Simulation summary

ordered HfTe0.25Se0.75 in C2, No. 5 (+1.6% biaxial strain parallel to (010), zero out-of-plane strain) was studied in r2SCAN, where its strain energy per atom equals 9.929 meV atom⁻¹ and its mean in-plane stress σ∥ (positive = tensile) equals 4.717 GPa.
Fe4CoPd2Ni in I4/mmm, No. 139 (+2.4% biaxial strain parallel to (001), zero out-of-plane strain) was studied in EAM (force field), where its strain energy per atom equals 13.67 meV atom⁻¹ and its mean in-plane stress σ∥ (positive = tensile) equals 6.974 GPa.
Ag3PS4 in I-42m (-3% biaxial strain in the (001) plane, other dimensions held) was studied in PBEsol, where its strain energy per atom equals 18.54 meV atom⁻¹ and its mean in-plane stress σ∥ (positive = tensile) equals -5.016 GPa.
Sr4Ag3Sn in Pmm2, No. 25 (+3% biaxial strain parallel to (001), zero out-of-plane strain) was studied in r2SCAN (remark: doubtful), where its strain energy per atom equals 11.76 meV atom⁻¹.
SrLa2Te2F4 in I4/mmm, No. 139 (uniaxial strain ∥ [001]: -1%) was studied in PET-OMat-S (machine-learned potential), where its strain energy per atom equals 0.495 meV atom⁻¹ and its tension-positive uniaxial stress equals -0.722 GPa.
SnBi2ZrO6 in R3, No. 146 ([0001], [1-100] shear strain component = +4.5%) was studied in MACE-MPA-0 (machine-learned potential), where its strain energy per atom equals 1.759 meV atom⁻¹ and its stress in shear equals 0.784 GPa.
Mn3Zn11 in Immm, No. 71 (under biaxial strain of -2% in the (001) plane) was studied in MACE-MPA-0 (machine-learned potential), where its strain energy per atom equals 5.813 meV atom⁻¹ and its mean in-plane stress σ∥ (positive = tensile) equals -3.252 GPa.
Within BEEF-vdW, Pb2CdSnS4 in P4mm, No. 99 (under biaxial strain of +0.5% in the (001) plane) is found to have a strain energy per atom of 0.386 meV atom⁻¹ and a mean in-plane stress σ∥ (positive = tensile) of 0.572 GPa.
La3LuBiSb3 in Amm2, No. 38 (+1.5% biaxial strain parallel to (001), zero out-of-plane strain) was studied in PET-OMAD-S (machine-learned potential) (remark: doubtful: it relaxed to a cell whose proportions differ from the given one's by over 8%), where its strain energy per atom equals 5.310 meV atom⁻¹ and its mean in-plane stress σ∥ (positive = tensile) equals 1.670 GPa.
Within r2SCAN+rVV10, Ta4Pt5Pd in P4/mmm, No. 123 (uniaxial strain ∥ [100]: +1.5%) (remark: doubtful) is found to have a strain energy per atom of 3.540 meV atom⁻¹.
Within rVV10, C4H10 in P21/c (-3.6% biaxial strain in the (001) plane) is found to have a strain energy per atom of 2.332 meV atom⁻¹ and a mean in-plane stress σ∥ (positive = tensile) of -1.159 GPa.
Cs2MnF5 in P4/mmm, No. 123 (under biaxial strain of +1% in the (001) plane) was studied in PET-OMat-S (machine-learned potential) (remark: not the ground state), where its strain energy per atom equals 0.462 meV atom⁻¹ and its mean in-plane stress σ∥ (positive = tensile) equals 0.319 GPa.
Within r2SCAN+D3(BJ), CdI2-type NiO2 (uniaxial strain ∥ [0001]: -1.5%) is found to have a strain energy per atom of 0.281 meV atom⁻¹ and a tension-positive uniaxial stress of -0.636 GPa.
Within LAK, AgAlSiTe4 in I-4, No. 82 (uniaxial strain ∥ [001]: +2.4%, transverse dimensions constant) is found to have a strain energy per atom of 2.722 meV atom⁻¹ and a tension-positive uniaxial stress of 1.091 GPa.
K5PdAgO2 in P4/mmm, No. 123 (uniaxial strain ∥ [001]: +1%) was studied in PBEsol, where its strain energy per atom equals 0.458 meV atom⁻¹ and its tension-positive uniaxial stress equals 0.592 GPa.
La6TiNbBi10 in P-31m (+1% biaxial strain in the (0001) plane) was studied in PBEsol (remark: doubtful), where its strain energy per atom equals 1.411 meV atom⁻¹.